Calculated properties

Q: What does LDA give for C3H6S in P2_1/c (under 3 GPa pressure) (remark: doubtful)?
A: The harmonic mean of the directional hole effective masses is 1.949 m0.